DFT results

(111)-oriented silicon with hydrogen surface termination outside the reaction site, band of the scissor of PH2 bonded to Si (one mode per cell) at the reacting site after the step PH3(g) → PH2* + H* (at two neighbouring top atoms (bare Si and bare Si)), 1.2 nm² supercell / r²SCAN+rVV10 (remark: not checked against measurements; this method's intensities are noisy on Si and Ge, and weak ones by twofold or more; the product may have lower forms) / infrared intensity (per cell, field normal to the surface) 2.8 km/mol
SiO2 (amorphous, surface OH: 4.1 nm⁻²), band of the Si-O stretch of OH bonded to Si (mixed with the motion of the slab's own bonds; 4 modes per cell) at the reacting site before the step O-H* + SiMe2(NMe2)2 → O-SiMe(NMe2)2* + CH4, 1.5 nm² supercell / r²SCAN+rVV10 (remark: not checked against measurements; one small patch, and a learned potential made the glass) / infrared intensity (per cell, field normal to the surface) 270 km/mol
β-Si3N4(0001) covered with NH2 (6.0 nm⁻²) and NH (6.0 nm⁻²), band of the antisymmetric Si-N stretch of NH bonded to two Si (mixed with the rock of NH2 bonded to Si; one mode per cell) at the reacting site after the step N-H* + Hf(NEtMe)4 → N-Hf(NEtMe)3* + HNEtMe, 1.5 nm² supercell / PBEsol (remark: not checked against measurements; the product may have lower forms; rough, from few k-points) / infrared intensity (per cell, summed over both in-plane directions) 160 km/mol